Simulation summary

Calculations on oxygen vacancy (V_O) close to the interface between amorphous SiO₂ and amorphous InGaZnO₄ (model 2) (2.9 Å from interface 1 in a-SiO₂, coordinated by 2 Si) with HSE06 (remark: one site in one model; shallow levels aren't counted; includes a wider rearrangement of the stack; the carrier is trapped on other atoms nearby) yield a stable charge with the Fermi level at the VBM of amorphous InGaZnO4 of 2 e and a stable charge with the Fermi level at the CBM of amorphous InGaZnO4 of 0.00 e.